| Compound | System | Method | Remark | log10 of the reactive uptake coefficient at 300 °C, excluding site blocking by the layer |
|---|---|---|---|---|
| decomposition of Al(CH3)2Cl* to Al(CH3)2* + Cl* on Al/Co-terminated CoAl(110) preloaded with 6.6 Cl/nm² | lateral cell area: 0.91 nm² | harmonic transition-state theory on optB88-vdW//rev-vdW-DF2 | the same calculation in rev-vdW-DF2 missed its lab check on clean surfaces' barriers; the program warned about an electronic state; the layer rearranges into a higher form than its reference, and a lower one may exist; any barrier to entering the layer is left out; no saddle, and the path may rise further; may be too fast, as any rise to the separated fragments isn't counted | -7.6 |
| the reaction CH3CH2OH* → CH2CH2OH* + H* on Rh(111) precovered with 9.9 F per nm² | 1.01 nm² cell | harmonic transition-state theory on RPBE//rev-vdW-DF2 | any barrier to entering the layer is left out | -10.7 |
| the reaction Co(tmeda)Cl2* → CoCl2* + tmeda* on Si-terminated CoSi2(111) precovered with 5.4 CH3 per nm² | 1.49 nm² cell, tmeda: tetramethylethylenediamine | harmonic transition-state theory on optB88-vdW//rev-vdW-DF2 | the same calculation in rev-vdW-DF2 missed its lab check on clean surfaces' barriers; the surface itself rearranges; any barrier to entering the layer is left out; DFT didn't follow the whole path; may be too fast, as any rise to the separated fragments isn't counted | 0.0 |
| reaction Ir(MeCp)(chd)* → Ir(cyclo[C(CH2)CHCHCHCH])(chd)* + H* on Ir(211) precovered with 5.5 H per nm² | 1.82 nm² cell, chd: 1,3-cyclohexadiene | harmonic transition-state theory on RPBE//rev-vdW-DF2 | may be too fast, as any rise to the separated fragments isn't counted | -9.4 |